Computed values

At the r2SCAN+rVV10 level, a surface Mo atom (bonded to H and 10 Mo; level with the adsorbate-free surface's top heavy atom; one of 2 alike) beside the adsorbed product of the step Et* → CH2=CH2* + H* (earlier: Et is adsorbed alone) on bare Mo(110) (coverage 0.89 per nm²) (remark: the product may have lower forms) shows a molybdenum–hydrogen bond length of 1.93 Å, a shortest Mo-Mo bond distance of 2.65 Å and a longest Mo-Mo bond distance of 3.15 Å.